With HSE06 hybrid DFT, we obtain for TlI3 (space group R-3m) a calculated smallest direct gap of 2.01 eV.

Calculations on NbSe2I2 (space group #12) with r2SCAN, averaged at 300 K yield an average hole effective mass of 1.90 mₑ.

Calculations on Sr3MoO6 (space group #148) with r2SCAN meta-GGA yield an enthalpy of formation of -2.84 eV atom⁻¹.

With r2SCAN meta-GGA, we obtain for KTeO2F (space group P21/m) a calculated E_gap of 3.63 eV.

Calculations on LiAuIn4 (space group #140) with r2SCAN meta-GGA yield an enthalpy of formation of -0.27 eV atom⁻¹.

Calculations on simmonsite (Na2LiAlF6) with r2SCAN+rVV10 yield a mass per unit volume of 3.16 g/cc, an energy above the convex hull of competing phases of -5 meV per atom and a cohesive energy Ec of 4.77 eV atom⁻¹.

With HSE06 hybrid DFT, we obtain for Na2ZnGeS4 (space group #82) a calculated E_gap of 3.65 eV.

Calculations on W2Sb3O9(BO3) (space group #1) with r2SCAN with independent particles and HSE06's gap, at 589 nm yield a refractive-index anisotropy Δn at 589 nm (when below the direct energy gap) of 0.093 and a sub-direct-gap refractive index n(589 nm) of 2.16.